Calculated properties

| Formula | Symmetry | Case | Method | Result |
|---|---|---|---|---|
| CoNi4La2Si3 | P-4m2 | - | r²SCAN | ΔHf -0.6 eV atom⁻¹ |
| BiGa2Ir4Nb4Sb | I-4 | shear strain of +6.75% between the [110] and [001] directions | HSE06 | computed bandgap energy 1.0 eV |
| SbInO3 | Pnma | - | vdW-DF-cx | me* 0.71 mₑ |
| ordered Hg0.75Zn0.25S | P-43m | chemically ordered, P-42m | r²SCAN | computed bandgap energy 0.4 eV |